Calculated properties

* Ag₄FCl₃ (P4/mmm), (110) in-plane biaxial strain of -0.5%: GFN1-xTB (tight binding) me* 0.88 mₑ
* calcium titanate (Amm2): HSEsol computed minimum vertical band gap 4.431 eV [experiment: CaTiO3 (orthorhombic perovskite, Pnma): smallest direct gap = 3.5 eV (Gamma-Gamma, approximate)]
* GaAuBa₂O₄ (P4/mmm): DFT-PBE ΔHf -1.62 eV/atom
* Ga2AlBAs4 (P3m1), -4.5% uniaxial strain along [1-100]: DFT-PBEsol a-axis length 3.721 Å, c-axis length 12.87 Å, volumetric mass density 4.979 g cm⁻³, mean distance to the closest neighbouring atom 2.277 Å, minimum first-shell distance around Ga 2.364 Å, longest center-to-vertex distance in the Ga coordination polyhedron 2.447 Å